First-principles data

Within r2SCAN meta-GGA, Ga4CN2O (space group I-42m) (on the lattice of Al4CN2O) is found to have an average nearest-neighbor distance of 1.898 Å and a Ga-site bond length averaged over the 4 nearest neighbours of 1.913 Å.
SrMg2PAs (space group P3m1) (on the lattice of CaMg2PAs) was studied in r2SCAN meta-GGA, where its average nearest-neighbor distance equals 2.675 Å and its Sr-site bond length averaged over the 6 nearest neighbours equals 3.080 Å.
RuRhCdSn (space group F-43m) (on the lattice of RuRhZnSn) was studied in r2SCAN meta-GGA, where its average nearest-neighbor distance equals 2.683 Å and its Cd-site bond length averaged over the 8 nearest neighbours equals 2.683 Å.
Within r2SCAN meta-GGA, hexagonal NbPtSi (space group P63mc, #186) (same cell size and shape as HfPtSi) is found to have an average nearest-neighbor distance of 2.592 Å and a Nb-site bond length averaged over the 14 nearest neighbours of 3.000 Å.
Within HSE06 hybrid DFT, rhombohedral ordered In0.8Al0.2As (space group R3m, #160) (same cell size and shape as In4AlP5) is found to have an average nearest-neighbor distance of 2.497 Å and an As-site bond length averaged over the 4 nearest neighbours of 2.520 Å.
Within r2SCAN meta-GGA, AlB2-type ZrB2 (+3% [0001]/[1-100] shear strain) is found to have an average nearest-neighbor distance of 2.056 Å, a shortest B–neighbor distance in the first coordination shell of 1.829 Å and a maximum first-shell bond length around boron of 1.829 Å.
MgCN2 (space group R-3m) (+2.25% shear strain between [11-20] and [1-100]) was studied in r2SCAN meta-GGA, where its average nearest-neighbor distance equals 1.463 Å, its shortest C–neighbor distance in the first coordination shell equals 1.223 Å and its maximum first-shell bond length around carbon equals 1.223 Å.
rhombohedral CdScAsSe (space group R3m, #160) (same cell size and shape as CdYAsSe) was studied in r2SCAN meta-GGA, where its average nearest-neighbor distance equals 2.678 Å and its Sc-site bond length averaged over the 4 nearest neighbours equals 2.698 Å.
Within r2SCAN meta-GGA, orthorhombic MgPb4SeTe4 (space group Imm2, #44) (same cell size and shape as MgHg4SeTe4) is found to have an average nearest-neighbor distance of 2.761 Å and a Pb-site bond length averaged over the 4 nearest neighbours of 2.896 Å.
Ge-III (+3.38% [110]/[001] shear strain) was studied in HSE06 hybrid DFT, where its average nearest-neighbor distance equals 2.480 Å, its shortest Ge–neighbor distance in the first coordination shell equals 2.473 Å and its maximum first-shell bond length around germanium equals 2.527 Å.
moganite (SiO2) (space group C2/c, #15) (ε_biax = +3% in the (100) plane, all other strains zero) was studied in r2SCAN meta-GGA, where its average nearest-neighbor distance equals 1.613 Å, its shortest O–neighbor distance in the first coordination shell equals 1.612 Å and its maximum first-shell bond length around oxygen equals 1.619 Å.
tetragonal CuAg2Al (space group I4/mmm, #139) (same cell size and shape as CuAg2In) was studied in r2SCAN meta-GGA, where its average nearest-neighbor distance equals 2.852 Å and its Al-site bond length averaged over the 12 nearest neighbours equals 2.880 Å.
Within r²SCAN+D3(BJ), TePI (space group P3m1) (on the lattice of TeAsI) is found to have an average nearest-neighbor distance of 2.820 Å and a P-site bond length averaged over the 6 nearest neighbours of 2.861 Å.
trigonal Ga3Al3P2Sb4 (space group P3m1, #156) (same cell size and shape as Ga3Al3P2As4) was studied in r2SCAN meta-GGA, where its average nearest-neighbor distance equals 2.383 Å and its Sb-site bond length averaged over the 4 nearest neighbours equals 2.484 Å.
Within r2SCAN meta-GGA, trigonal HfNb3Ti2N6 (space group P3m1, #156) (same cell size and shape as HfNb3V2N6) is found to have an average nearest-neighbor distance of 2.154 Å and a Ti-site bond length averaged over the 6 nearest neighbours of 2.134 Å.
Within GGA-PBEsol, orthorhombic HfGeO4 (space group Pmn21, #31) (same cell size and shape as HfZrO4) is found to have an average nearest-neighbor distance of 1.912 Å and a Ge-site bond length averaged over the 9 nearest neighbours of 2.386 Å.